orthorhombic Hf2ZnN [Cmcm] by r²SCAN → reflectance (450 nm) 50 %, reflectance (550 nm) 54 %, reflectance (633 nm) 53 %, reflectance (650 nm) 53 %
rhombohedral Y8P3NS4 [R-3m] by r²SCAN → reflectance (450 nm) 22 %, reflectance (550 nm) 9 %, reflectance (633 nm) 14 %, reflectance (650 nm) 22 %
Mg4SnSb [P4/mmm] by r²SCAN → reflectance (450 nm) 51 %, reflectance (550 nm) 41 %, reflectance (633 nm) 30 %, reflectance (650 nm) 27 %
tetragonal ZnIn2Ga [P4/mmm] by r²SCAN → reflectance (450 nm) 92 %, reflectance (550 nm) 92 %, reflectance (633 nm) 92 %, reflectance (650 nm) 92 %
cubic Er6Zn23Ge [Fm-3m] by r²SCAN → reflectance (450 nm) 55 %, reflectance (550 nm) 59 %, reflectance (633 nm) 60 %, reflectance (650 nm) 60 %
monoclinic Pd5Si3 [C2/c] by r²SCAN → reflectance (450 nm) 47 %, reflectance (550 nm) 53 %, reflectance (633 nm) 56 %, reflectance (650 nm) 56 %
Ti2SnN [R3m] by r²SCAN → reflectance (450 nm) 49 %, reflectance (550 nm) 50 %, reflectance (633 nm) 50 %, reflectance (650 nm) 50 %
In2GaSn3 [Cmmm] by r²SCAN → reflectance (450 nm) 89 %, reflectance (550 nm) 89 %, reflectance (633 nm) 87 %, reflectance (650 nm) 87 %
monoclinic Ca3Cu2Sn3 [C2/m] by r²SCAN → reflectance (450 nm) 50 %, reflectance (550 nm) 51 %, reflectance (633 nm) 61 %, reflectance (650 nm) 62 %
hexagonal AgAu4Bi [P6/mmm] by r²SCAN → reflectance (450 nm) 53 %, reflectance (550 nm) 53 %, reflectance (633 nm) 63 %, reflectance (650 nm) 66 %
hexagonal BaCuZn [P63/mmc] by r²SCAN → reflectance (450 nm) 54 %, reflectance (550 nm) 64 %, reflectance (633 nm) 70 %, reflectance (650 nm) 70 %
orthorhombic NbRuPd2 [Pmma] by r²SCAN → reflectance (450 nm) 63 %, reflectance (550 nm) 65 %, reflectance (633 nm) 63 %, reflectance (650 nm) 63 %
orthorhombic CaAuSn [Pnma] by r²SCAN → reflectance (450 nm) 54 %, reflectance (550 nm) 49 %, reflectance (633 nm) 47 %, reflectance (650 nm) 47 %
cubic V3Zn3C [Fd-3m] by r²SCAN → reflectance (450 nm) 52 %, reflectance (550 nm) 47 %, reflectance (633 nm) 51 %, reflectance (650 nm) 52 %
CaPtAl2Si [I4mm] by r²SCAN → reflectance (450 nm) 56 %, reflectance (550 nm) 54 %, reflectance (633 nm) 50 %, reflectance (650 nm) 49 %
tetragonal La4Co2Ni [I-42d] by r²SCAN → reflectance (450 nm) 61 %, reflectance (550 nm) 61 %, reflectance (633 nm) 65 %, reflectance (650 nm) 66 %
monoclinic AgMgSn2Te4 [P2/m] by r²SCAN+rVV10 → reflectance (450 nm) 53 %, reflectance (550 nm) 44 %, reflectance (633 nm) 48 %, reflectance (650 nm) 48 %
orthorhombic RuGe [Pnma] by r²SCAN → reflectance (450 nm) 49 %, reflectance (550 nm) 48 %, reflectance (633 nm) 48 %, reflectance (650 nm) 49 %
Y8PtSe3S4 [R-3m] by r²SCAN → reflectance (450 nm) 30 %, reflectance (550 nm) 36 %, reflectance (633 nm) 43 %, reflectance (650 nm) 46 %
orthorhombic Ba5Au6 [Cmmm] by r²SCAN → reflectance (450 nm) 37 %, reflectance (550 nm) 38 %, reflectance (633 nm) 50 %, reflectance (650 nm) 53 %
Sr3PdP4 [Immm] by r²SCAN → reflectance (450 nm) 27 %, reflectance (550 nm) 30 %, reflectance (633 nm) 34 %, reflectance (650 nm) 36 %
tetragonal La2Pd4AuP3 [P-4m2] by r²SCAN → reflectance (450 nm) 44 %, reflectance (550 nm) 42 %, reflectance (633 nm) 42 %, reflectance (650 nm) 43 %
Sc2Mn3Si [P63/mmc] by r²SCAN → reflectance (450 nm) 49 %, reflectance (550 nm) 50 %, reflectance (633 nm) 53 %, reflectance (650 nm) 54 %
ScPtSi [P-6m2] by r²SCAN → reflectance (450 nm) 52 %, reflectance (550 nm) 49 %, reflectance (633 nm) 49 %, reflectance (650 nm) 49 %
triclinic Au6GaGe [P-1] by r²SCAN → reflectance (450 nm) 70 %, reflectance (550 nm) 75 %, reflectance (633 nm) 76 %, reflectance (650 nm) 76 %
NiPt2Te6 [C2/m] by r²SCAN+rVV10 → reflectance (450 nm) 50 %, reflectance (550 nm) 51 %, reflectance (633 nm) 51 %, reflectance (650 nm) 51 %
monoclinic La2Ni2Ge [C2/c] by r²SCAN → reflectance (450 nm) 55 %, reflectance (550 nm) 52 %, reflectance (633 nm) 53 %, reflectance (650 nm) 53 %
tetragonal WRu3Ga2 [P4/mmm] by r²SCAN → reflectance (450 nm) 54 %, reflectance (550 nm) 52 %, reflectance (633 nm) 53 %, reflectance (650 nm) 52 %
Ag2Au6Sb [Cmmm] by r²SCAN → reflectance (450 nm) 62 %, reflectance (550 nm) 78 %, reflectance (633 nm) 82 %, reflectance (650 nm) 82 %
tetragonal ordered BaIn0.5Ga2Al1.5 [P-4m2] by r²SCAN → reflectance (450 nm) 64 %, reflectance (550 nm) 60 %, reflectance (633 nm) 58 %, reflectance (650 nm) 57 %
tetragonal VPt2Ag [P4/mmm] by r²SCAN → reflectance (450 nm) 61 %, reflectance (550 nm) 65 %, reflectance (633 nm) 62 %, reflectance (650 nm) 61 %
hexagonal BaTiS3 [P63/mmc] by r²SCAN → reflectance (450 nm) 25 %, reflectance (550 nm) 28 %, reflectance (633 nm) 33 %, reflectance (650 nm) 33 %